Computed values

According to GGA-PBEsol, Ta2WGe2 in P4/mbm has a DOS near E$_{F}$ (about ±0.2 eV) of 0.545 states/eV per atom, a G$_{VRH}$ of 105.0 GPa, a modulus of elasticity (Hill average) of 271.6 GPa, a C$_{11}$ of 349.4 GPa, a C$_{12}$ of 166.9 GPa and a C$_{13}$ of 165.6 GPa.
According to r2SCAN meta-GGA, Cu$_{5}$Cd$_{2}$Al in I4/mmm, tetragonal has a DOS near E$_{F}$ (about ±0.2 eV) of 0.230 states/eV per atom, a G$_{VRH}$ of 44.70 GPa, a modulus of elasticity (Hill average) of 119.3 GPa, a C$_{11}$ of 199.8 GPa, a C$_{12}$ of 47.46 GPa and a C$_{13}$ of 111.1 GPa.